Simulation summary

Calculations on a (11-20)-oriented AlBAs₂ surface in R3m, #160 (film thickness 7.3 Å) with LDA yield an electron affinity of 4.63 eV. With PBEsol, we obtain for a neutral Se vacancy (site 2 of 2) in a sheet of Mo4S5Se2Te (36-atom cell) (remark: doubtful) an electron affinity of 4.28 eV. With HSE06, we obtain for a (10-10) film of CsBr (about 13 Å thick, with K for the outermost Cs) an electron affinity of 1.10 eV. With r2SCAN+D3(BJ)-ATM, we obtain for a (11-20)-oriented CuHfNS surface in R-3m, #166 (film thickness 3.6 Å) an electron affinity of 4.20 eV.